DFT results

Q: What does r2SCAN+U give for γ-HMnO2 (evaluated at temperature T = 300 K)?
A: The phonon frequency at 50% of cumulative κ_lat (grain size 100 nm) is 132 cm-1 and the phonon frequency at 90% of cumulative κ_lat (grain size 100 nm) is 281 cm-1.